First-principles data

* InGaSSe (space group P63mc), sheet, 4 layers: rVV10 computed band gap Eg 0.7 eV
* SnO2 (space group P3221), (0001) surface, 10.4 Å film: HSEsol computed band gap Eg 3.3 eV [observed: bulk SnO2 (P42/mnm): band gap = 3.6 eV (0 K)]